- GaSiO3 (space group P1): r2SCAN net moment 0.0 μB/atom
- γ-Ti3O5 (space group C2/c), (310) surface: r2SCAN surface energy 1.2 J/m2
- ScIn3S6 (space group R3): HSE06, with r2SCAN's spin-orbit correction calculated band gap in the cell 2.30 eV
- SrZn2As2 (space group P-3m1): AFQMC on cohesion (with the RPA's size correction) cohesive energy by AFQMC 2.86 eV per atom, share of the cohesive energy that comes from correlation 48 %
- Na₃FeO₃ (space group P2₁/c, monoclinic): r2SCAN+U net moment 0.0 μB/atom
- VFeSb (space group P6₃/mmc, hexagonal): OFR2 largest atomic moment 1.45 μB, magnetisation 0.00 T, size of the spin polarisation at Fermi level 0.00 %, lead of parallel spins over the best other order -14 meV per magnetic atom
- LaNiPN (space group P4/nmm): r2SCAN shear modulus 88 GPa, Young's modulus 223 GPa
- Cu₃Mn₃S₈ (space group R3̄m, rhombohedral): r2SCAN net moment 0.6 μB/atom